Computed values

Within r2SCAN+SOC, the Pt$_2$HfMgSr (100) surface (space group I-4m2) (4.3 Å film) is found to have a work function φ of 3.05 eV.
Sn$_4$Ga$_6$PdCuCa$_6$ (space group P-62m) was studied in PET-MAD-S 1.6 (machine-learned potential), where its volume per atom equals 22.8 Å³/atom.